Calculated properties

Fe3GaTl2 (space group P4/mmm) was studied in DFT-LDA, where its volume per atom equals 14.7 Å^3/atom.
rhombohedral Sc4AuAg2Cd (space group R-3m, No. 166) (+1% [0001] uniaxial strain) was studied in HSE06 hybrid DFT, where its D(E) averaged from about 0.2 eV below to about 0.2 eV above E_F equals 0.540 states/eV per atom.
Within TM, trigonal TiZr2Se3Te3 (space group P3m1, No. 156) (in the unit cell of HfZr2Se3Te3) is found to have a D(E) averaged from about 0.2 eV below to about 0.2 eV above E_F of 0.371 states/eV per atom.
monoclinic Pd6CoIn2 (space group C2/m, No. 12) (in the unit cell of Pd6AuIn2) was studied in GGA-PBEsol, where its D(E) averaged from about 0.2 eV below to about 0.2 eV above E_F equals 0.994 states/eV per atom, its spin polarisation near the Fermi level equals -58.62 % and its maximum site-projected spin moment equals 1.927 μ_B.